crystal	case	functional	remark	result
V_O in a-Sn-Zn-O (Sn:Zn = 1:2)	mean across sites	r2SCAN meta-GGA	a learned potential made the glass; probably too shallow; leaves out levels buried in the valence band, so may be too shallow; some of its traps are shallow in r2SCAN, and may ionise in a larger cell	filled Kohn-Sham defect level relative to the conduction band minimum, charge 0 -0.70 eV
interstitial hydrogen in amorphous indium magnesium oxide (In:Mg = 5:1)	mean across sites	HSE06 (relaxed in HSE06)	a learned potential made the glass; not checked against measurements; leaves out levels buried in the valence band, so may be too shallow; some of its traps are shallow in r2SCAN, and may ionise in a larger cell	filled defect level Ed − E_CBM (Kohn-Sham), charge -1, as a hydroxyl beside two trapped electrons -0.80 eV